Computed values

Compound; System; Method; Remark; Upper-bound log10 k(p→∞) at 200 °C, with k in s⁻¹; Upper-bound log10 k(p→∞) at 300 °C, with k in s⁻¹; Upper-bound log10 k(p→∞) at 400 °C, with k in s⁻¹
gas-phase reaction Ir(thd)(chd) → Ir(chd) + thd; chd: 1,3-cyclohexadiene, thd: 2,2,6,6-tetramethyl-3,5-heptanedionato; a collision-limit estimate on ωB97M-V//PBE0-D3(BJ); not checked against measurements; -34.3; -24.4; -17.5
gas-phase reaction SnH3(NH2) → SnH2(NH2) + H; -; a collision-limit estimate on PBE0-D3(BJ); not checked against measurements; -15.6; -10.0; -6.0